According to r2SCAN+rVV10, a neutral In atom on Al's site in bare AlN(0001) with a (2×2) Al adatom reconstruction (periodic cell with a 1.00 nm² cross section) (remark: its k-points omit Γ, so the gap may be too wide) has a highest occupied level of the slab (with In in an adatom's place, relative to vacuum) of -4.41 eV, a lowest unoccupied level of the slab (with In in an adatom's place, relative to vacuum) of -3.14 eV, a highest occupied level of the slab (with In in the top atomic layer (a site that bears an adatom), relative to vacuum) of -4.39 eV and a lowest unoccupied level of the slab (with In in the top atomic layer (a site that bears an adatom), relative to vacuum) of -3.10 eV.

At the HSE06-D3(BJ)//r2SCAN+rVV10 level, the reaction H(g) + F* → HF(g) (abstraction by a radical) at a surface Ge atom on fluorine-passivated germanium (111) surface (1.25 nm² slab cell) (remark: not checked against measurements) shows a net reaction energy including product desorption, from separated reactants to separated products of -1.26 eV.

At the HSE06 level, B on N's site in wurtzite AlN (space group P63mc) shows a 300 K emission peak width (FWHM) for capture of a VBM hole by the -1 charge state of 0.58 eV.

At the PBEsol + Landauer transport level, the fcc Cu(111)/Cl (3 atoms/nm²)/fcc Cu(111) interface (stacking from bottom to top, close-packed rows parallel, leads aligned) (remark: the same calculation in r2SCAN missed its lab check on sharp joins of pure metals; an idealized interface) shows a resistance–area product (RA) of 0.374 fΩ m², a mean electron reflection probability of 29.4 % and a Landauer conductance per unit area of 0.7871 ×10¹⁵ S/m².

At the a mean-field microkinetic model on optB88-vdW//rev-vdW-DF2 (worse than guessing on published processes) level, thermal ALD of Rh on Rh(111) using CpRh(COD) and H2 (doses: 10 Pa for 2 s then 100 Pa for 10 s, with 5 s purges, cod: 1,5-cyclooctadiene) (remark: this model missed its lab check; the model has no sink for the precursor's carbon, so any that stays limits growth; no growth of Rh; that may be false, as this functional puts deposition too far uphill) shows a net Rh atom uptake per ALD cycle at 100 °C of 0.00 atoms/nm².

At the r2SCAN level, Si-doped rocksalt Al0.75Sc0.25N with Si on 12.5% of cation sites and charge-compensating cation vacancies on 4.17% (no applied stress, one SQS realization with cell contents Al28Sc12Si6N48) (remark: not checked against measurements) shows a unit-cell dimension a of 4.164 Å.

According to rev-vdW-DF2//r2SCAN+rVV10, the reaction Zn(THF)* + 2 Cl* → Zn vacancy + ZnCl2(THF)(g) at a top Zn atom (originally bonded to 4 Cl) on δ-ZnCl2(100) (1.82 nm² cell) (remark: not checked against measurements) has an E_des(etch product) of 2.12 eV.

According to ωB97M-V//r2SCAN+rVV10, the reaction O-H* + AlCl3 → O-AlCl2* + HCl (first ligand exchange) on amorphous SiO2 with 4.1 OH per nm² (1.45 nm² cell) (remark: r2SCAN+rVV10 missed its lab check on barriers; a lower path may exist; one patch of a glass that a learned potential made) has an activation barrier relative to the adsorbed state of 0.82 eV, a ΔE‡ measured from the infinitely separated reactants of -1.01 eV, a reverse reaction barrier relative to the adsorbed product state of 0.21 eV and a ΔE‡_overall, largest rise from any state to a subsequent one, desorption step included of 0.88 eV.

At the r2SCAN level, the germanium-carbon pair (Ge_Si–C_i) in diamond cubic Si (charge +1, Cs symmetry, local vibrational mode: the highest of 2) shows a Δω_harm (¹²C→¹³C at defect C) of -25.9 cm-1 and an isotopic shift Δν in the harmonic approximation (³⁰Si relative to ²⁸Si at a site 1.77 Å from the C of the defect) of -4.9 cm-1.

According to HSE06 on r2SCAN+rVV10 geometries, charge-compensated La/Sc co-doped polar orthorhombic HfO2 (Pca2_1) with La on 6.25% and Sc on 6.25% of cation sites and vacancies on 3.12% of O sites (zero stress, single Hf28La2Sc2O62 SQS, lowest-energy unconstrained switching path found, 32 f.u. reversed) has a calculated bandgap (at the transition state) of 4.67 eV.

At the CCSD(T)//ωB97X-D3(BJ) level, the gas-phase dissociative electron attachment e⁻ + SnH2(OMe)2 → SnH(OMe)2 + H⁻ (remark: not checked against measurements) shows a 0 K thermochemical threshold energy of 2.40 eV.

According to r2SCAN-D4/SMD//B3LYP-D4, the reaction H3PO4 + SiF3(OS(O)2(OH)) → SiF3(OP(O)(OH)2) + H2SO4 in aqueous solution (in pure water, 1 M undissociated molecules, continuum solvation only) (remark: checked against only a few measurements) has a Gibbs free energy change for the reaction at 25 °C of -24.3 kJ mol⁻¹.

According to HSE06 on r2SCAN geometries, Na_Zn at the (0001) I1 stacking fault in ZnO (space group P6_3mc) (net charge -1 e) (remark: not checked against measurements) has a dopant segregation energy at the site closest to the fault plane, taken from the side of the polar fault with the lower dopant energy, negative values meaning segregation is favored of 0.044 eV and a dopant segregation energy at the most favorable site near the fault, taken from the side of the polar fault with the lower dopant energy, negative values meaning segregation is favored of -0.006 eV.

At the ωB97M-V//r2SCAN+rVV10 level, the reaction O-H* + Hf(MeCp)2Me(OMe) → O-Hf(MeCp)2(OMe)* + CH4 (Hf(MeCp)2Me(OMe) = methoxo(methyl)bis(methylcyclopentadienyl)hafnium) at a full inhibitor layer of bis(dimethylamino)dimethylsilane (bound by SiMe2(NMe2)2 + H* → SiC4H12N* + C2H7N; 1.7 per nm²) on non-crystalline HfO2 with 6.7 surface OH groups per square nanometer (lateral cell area: 1.19 nm²) (remark: not checked against measurements; a surface atom is drawn up, over an unknown barrier; one patch of a glass that a learned potential made; the separated products may be too high) shows a net reaction energy with reactants and products at infinite separation of -0.77 eV.

At the PBEsol on r2SCAN+rVV10 geometries level, TiO2 (anatase, 12 f.u.) with 2 of the Ti sites occupied by Lu and 1 of the O sites vacant (most stable configuration found, fully relaxed cell, P1 symmetry, ideal anatase axes with a ≤ b) (remark: not checked against measurements) shows an average BEC of O along a of -3.00 e, a mean oxygen dynamical effective charge along the b axis of -2.65 e and an average dynamical effective charge of oxygen in the c direction of -2.66 e.

According to DD-RSH-CAM, a manganese-on-silicon substitution (MnSi) in ordered Ge0.25Si0.75 (space group P-4m2) (at the 2g position of the ordered alloy, a site surrounded by 2 Si and 2 Ge atoms at 2.38 Å on average) (remark: less sure for a partly filled d or f shell; this method missed its lab check) has an ε(0/1-) − Ev of 0.41 eV and an Ec − ε(0/1-) of 0.49 eV.